DFT results

According to r²SCAN+rVV10, ordered ZnTe0.5Se0.5 (space group Cm) has an electron effective mass mn* (density of states) of 0.12 m_e, an effective density of states for electrons at T = 300 K of 1.1e+18 cm⁻³, a splitting between the lowest and second-lowest conduction bands of 0.65 eV, a hole effective mass mh* of 0.40 m_e, a hole density-of-states effective mass of 0.78 m_e and a valence band effective density of states Nv at 300 K of 1.7e+19 cm⁻³. At the r2SCAN level, 18H-silicon carbide shows an electron effective mass mn* (density of states) of 1.0 m_e, an effective density of states for electrons at T = 300 K of 2.7e+19 cm⁻³, a splitting between the lowest and second-lowest conduction bands of 0.10 eV, a hole effective mass mh* of 1.7 m_e, a hole density-of-states effective mass of 2.1 m_e and a valence band effective density of states Nv at 300 K of 7.7e+19 cm⁻³. As measured, SiC (phase not stated) has a hole mass of 1 m_e. According to r2SCAN, Cu3RhO6 (space group R3) has an electron effective mass mn* (density of states) of 5.7 m_e, an effective density of states for electrons at T = 300 K of 3.4e+20 cm⁻³, an energy difference from the first conduction band to the next with the same spin of 0.22 eV, a separation between the spin-up and spin-down conduction band minima of 0.20 eV, a hole effective mass mh* of 1.8 m_e and a hole density-of-states effective mass of 4.0 m_e. At the r2SCAN level, LiCm2RuO6 (space group P2_1/c) shows an electron effective mass mn* (density of states) of 2.0 m_e, an effective density of states for electrons at T = 300 K of 7.1e+19 cm⁻³, an energy difference from the first conduction band to the next with the same spin of 0.00 eV, a separation between the spin-up and spin-down conduction band minima of 2.38 eV, a hole effective mass mh* of 3.4 m_e and a hole density-of-states effective mass of 3.5 m_e. According to r²SCAN+rVV10, Bi3SbS6 (space group Cmc2_1) has an electron effective mass mn* (density of states) of 2.0 m_e, an effective density of states for electrons at T = 300 K of 7.2e+19 cm⁻³, a splitting between the lowest and second-lowest conduction bands of 0.00 eV, a hole effective mass mh* of 1.3 m_e, a hole density-of-states effective mass of 2.4 m_e and a valence band effective density of states Nv at 300 K of 9.1e+19 cm⁻³. At the r²SCAN+rVV10 level, Fr2InBr5 (space group I4mm) shows an electron effective mass mn* (density of states) of 0.49 m_e, an effective density of states for electrons at T = 300 K of 8.7e+18 cm⁻³, a splitting between the lowest and second-lowest conduction bands of 1.81 eV, a hole effective mass mh* of 2.8 m_e, a hole density-of-states effective mass of 4.7 m_e and a valence band effective density of states Nv at 300 K of 2.6e+20 cm⁻³. According to r²SCAN+rVV10, Gd2H2I3Cl (space group P3m1) has an electron effective mass mn* (density of states) of 26 m_e, an effective density of states for electrons at T = 300 K of 3.3e+21 cm⁻³, an energy difference from the first conduction band to the next with the same spin of 0.01 eV, a hole effective mass mh* of 1.6 m_e, a hole density-of-states effective mass of 3.6 m_e and a valence band effective density of states Nv at 300 K of 1.7e+20 cm⁻³. According to r2SCAN, HgTi(AsO4)2 (space group C2/m) has an electron effective mass mn* (density of states) of 3.3 m_e, an effective density of states for electrons at T = 300 K of 1.5e+20 cm⁻³, a splitting between the lowest and second-lowest conduction bands of 0.37 eV, a hole effective mass mh* of 2.3 m_e, a hole density-of-states effective mass of 2.4 m_e and a valence band effective density of states Nv at 300 K of 9.5e+19 cm⁻³. According to r²SCAN+rVV10, CsAgScCl6 (space group C2) has an electron effective mass mn* (density of states) of 5.5 m_e, an effective density of states for electrons at T = 300 K of 3.3e+20 cm⁻³, an energy difference from the first conduction band to the next with the same spin of 3.03 eV, a separation between the spin-up and spin-down conduction band minima of 3.12 eV, a hole effective mass mh* of 5.9 m_e and a hole density-of-states effective mass of 3.8 m_e. According to r²SCAN+rVV10, SrBi3O4Cl3 (space group I4mm) has an electron effective mass mn* (density of states) of 0.48 m_e, an effective density of states for electrons at T = 300 K of 8.4e+18 cm⁻³, a splitting between the lowest and second-lowest conduction bands of 0.89 eV, a hole effective mass mh* of 1.8 m_e, a hole density-of-states effective mass of 2.4 m_e and a valence band effective density of states Nv at 300 K of 9.4e+19 cm⁻³. According to r²SCAN+rVV10, Na2CaPuCl8 (space group P2/m) has an electron effective mass mn* (density of states) of 10 m_e, an effective density of states for electrons at T = 300 K of 8.4e+20 cm⁻³, an energy difference from the first conduction band to the next with the same spin of 0.06 eV, a separation between the spin-up and spin-down conduction band minima of 1.10 eV, a hole effective mass mh* of 16 m_e and a hole density-of-states effective mass of 8.0 m_e. According to r²SCAN+U, NiP3O9 (space group P-1) has an electron effective mass mn* (density of states) of 16 m_e, an effective density of states for electrons at T = 300 K of 1.6e+21 cm⁻³, an energy difference from the first conduction band to the next with the same spin of 0.17 eV, a hole effective mass mh* of 27 m_e, a hole density-of-states effective mass of 15 m_e and a valence band effective density of states Nv at 300 K of 1.4e+21 cm⁻³. At the r²SCAN+U level, Fe5P6TeO24 (space group P1) shows an electron effective mass mn* (density of states) of 1.5 m_e, an effective density of states for electrons at T = 300 K of 4.6e+19 cm⁻³, an energy difference from the first conduction band to the next with the same spin of 1.43 eV, a separation between the spin-up and spin-down conduction band minima of 1.58 eV, a hole density-of-states effective mass of 17 m_e and a valence band effective density of states Nv at 300 K of 1.8e+21 cm⁻³. At the r²SCAN+rVV10 level, C7H12INO (space group P-1) shows an electron effective mass mn* (density of states) of 8.6 m_e, an effective density of states for electrons at T = 300 K of 6.3e+20 cm⁻³, a splitting between the lowest and second-lowest conduction bands of 0.60 eV, a hole effective mass mh* of 5.3 m_e, a hole density-of-states effective mass of 4.0 m_e and a valence band effective density of states Nv at 300 K of 2e+20 cm⁻³. According to r2SCAN, KAl(NH2)4 (space group C222_1) has an electron effective mass mn* (density of states) of 0.49 m_e, an effective density of states for electrons at T = 300 K of 8.7e+18 cm⁻³, a splitting between the lowest and second-lowest conduction bands of 1.34 eV, a hole effective mass mh* of 3.8 m_e, a hole density-of-states effective mass of 3.7 m_e and a valence band effective density of states Nv at 300 K of 1.8e+20 cm⁻³. At the r2SCAN level, TlPbAs3S6 (space group Fdd2) shows an electron effective mass mn* (density of states) of 3.1 m_e, an effective density of states for electrons at T = 300 K of 1.4e+20 cm⁻³, a splitting between the lowest and second-lowest conduction bands of 0.00 eV, a hole effective mass mh* of 4.3 m_e, a hole density-of-states effective mass of 6.1 m_e and a valence band effective density of states Nv at 300 K of 3.8e+20 cm⁻³.